DFT results

r²SCAN run on trigonal NaAgBaCrV2O8 in P3m1, no. 156 finished: theoretical density = 4.847 g/cm³, nearest-neighbor distance averaged over all atoms = 1.904 Å, unit cell dimension a = 5.577 Å, cell length c = 6.997 Å, average of the 6 shortest interatomic distances from the Cr site = 2.010 Å
r²SCAN run on monoclinic ordered In0.375Ga0.5Al0.125As in Pm, no. 6 finished: theoretical density = 5.214 g/cm³, nearest-neighbor distance averaged over all atoms = 2.487 Å, unit cell dimension a = 6.790 Å, b = 4.112 Å, cell length c = 14.25 Å, conventional unit cell angle β = 90.02 °
PBEsol run on tetragonal CrCo2PtN in P4/mmm, no. 123 finished: theoretical density = 11.78 g/cm³, nearest-neighbor distance averaged over all atoms = 2.038 Å, unit cell dimension a = 3.760 Å, cell length c = 3.781 Å, average of the 12 shortest interatomic distances from the Pt site = 2.663 Å
HSE06 run on Sc2Y2GaN5 in R-3m finished: theoretical density = 5.564 g/cm³, nearest-neighbor distance averaged over all atoms = 2.286 Å, unit cell dimension a = 3.266 Å, cell length c = 39.48 Å, average of the 6 shortest interatomic distances from the Y site = 2.375 Å